DFT results

AcTlF4 [I41/amd, no. 141] by r2SCAN meta-GGA => me* in the ab plane 0.67 m_0, electron effective mass me* along the c direction 1.0 m_0
Al(C4O4)(OH)·3H2O [P-1, no. 2] by r²SCAN+rVV10 => electron effective mass along a direction 10° from [1−11] 17 m_0, electron effective mass along a direction 15° from [011] 25 m_0
Ga2TlF9 [P321, no. 150] by r2SCAN meta-GGA => me* in the ab plane 0.68 m_0, electron effective mass me* along the c direction 0.66 m_0
Rb2CuCr4O14·2H2O [P-1, no. 2] by r2SCAN meta-GGA => effective electron mass at 9° to the c direction 16 m_0, electron effective mass along a direction 11° from [110] 20 m_0
SnAgYS4 [Imma, no. 74] by r2SCAN meta-GGA => effective electron mass in the b direction 0.17 m_0, electron effective mass me* along the c direction 0.23 m_0, electron effective mass along a 0.27 m_0
Cu2CoCrO4 [P-3m1] by r²SCAN+U => me* in the ab plane 1.2 m_0, electron effective mass me* along the c direction 2.8 m_0
AcCmV2O8 [I-4m2, no. 119] by r2SCAN meta-GGA => me* in the ab plane 1.3 m_0, electron effective mass me* along the c direction 1.0 m_0
Pa2O2Se2S [R-3m] by r²SCAN+rVV10 => me* in the ab plane 2.3 m_0, electron effective mass me* along the c direction 0.54 m_0
Rb2CsSb2Cl9 [P-3m1, no. 164] by r²SCAN+rVV10 => me* in the ab plane 0.94 m_0, electron effective mass me* along the c direction 0.59 m_0
LiTlZnBr4 [P21/m] by r²SCAN+rVV10 => electron effective mass at 7° from c* 0.63 m_0, effective electron mass in the b direction 1.2 m_0, me* at 7° from a 1.2 m_0
K3WOS4H [Pmn21, no. 31] by r²SCAN+rVV10 => effective electron mass in the b direction 1.7 m_0, electron effective mass me* along the c direction 2.9 m_0, electron effective mass along a 4.9 m_0
RhAgF6 [P-1, no. 2] by r2SCAN meta-GGA => effective electron mass at 28° to the c direction 1.4 m_0, me* at 28° from a 2.7 m_0, me* at 11° from the (010) plane normal 9.5 m_0
YCeLiS4 [Imma, no. 74] by r²SCAN+rVV10 => effective electron mass in the b direction 24 m_0
PaSe2O6F [C2/c, no. 15] by r2SCAN meta-GGA => electron effective mass along a 13 m_0, effective electron mass in the b direction 28 m_0, me* (⊥ ab) 43 m_0
CoMgSi2O6 orthopyroxene by r²SCAN+U => electron effective mass along a 24 m_0
SrMnTiP3O12 [Cc, no. 9] by r²SCAN+U => electron effective mass at 5° from the normal to the bc plane 0.74 m_0, effective electron mass at 5° to the c direction 3.6 m_0, effective electron mass in the b direction 5.0 m_0